DFT results

According to LDA, In$_2$NaI$_3$ (No. 71) (-1.5% isotropic strain within the (010) plane) has an average electronic part of the relative permittivity of 7.410 and a mean long-wavelength refractive index of 2.722.

According to LDA, YLaO$_2$H$_2$ (No. 115) ((1,1) superlattice) has an average electronic part of the relative permittivity of 5.062, a mean long-wavelength refractive index of 2.250 and an optical birefringence (extraordinary minus ordinary) of 0.000.

At the PBEsol level, NbAlPbSrO$_6$ (No. 216) shows an average electronic part of the relative permittivity of 5.749, a mean long-wavelength refractive index of 2.398 and an optical birefringence (extraordinary minus ordinary) of 0.000.

According to PBEsol, Sn2SSe3 (C2) (remark: doubtful) has an average electronic part of the relative permittivity of 7.747 and a mean long-wavelength refractive index of 2.783.

At the PBEsol level, Tl2HgSiSe4 (I-42m) (remark: doubtful) shows an average electronic part of the relative permittivity of 10.57 and a mean long-wavelength refractive index of 3.251.

According to r²SCAN+D3(BJ)-ATM, Ga$_2$BaSeSTe$_2$ (No. 40) has an average electronic part of the relative permittivity of 6.037 and a mean long-wavelength refractive index of 2.457.

As measured, NaHF2 (R-3m) has a refractive index of 1.33 (single crystal, at 589 nm, along c). According to r²SCAN+D4, NaHF2 (R-3m) has an average electronic part of the relative permittivity of 1.696, a mean long-wavelength refractive index of 1.302 and an optical birefringence (extraordinary minus ordinary) of 0.072.

According to PBEsol, BeCaBaN$_2$ (No. 63) (remark: doubtful) has an average electronic part of the relative permittivity of 6.332 and a mean long-wavelength refractive index of 2.516.

According to PBEsol, NaBC (P63/mmc) (-1.5% biaxial strain in the (0001) plane) (remark: doubtful) has an average electronic part of the relative permittivity of 8.696 and a mean long-wavelength refractive index of 2.949.

According to r²SCAN+D3(BJ), AlGa$_2$BP$_4$ (No. 121) has an average electronic part of the relative permittivity of 9.214 and a mean long-wavelength refractive index of 3.035.

According to r²SCAN+D3(BJ), ZrBa$_6$O$_8$ (No. 225) has an average electronic part of the relative permittivity of 3.680, a mean long-wavelength refractive index of 1.918 and an optical birefringence (extraordinary minus ordinary) of 0.000.

At the PBEsol level, AgRaSF (No. 129) (remark: doubtful) shows an average electronic part of the relative permittivity of 5.378 and a mean long-wavelength refractive index of 2.319.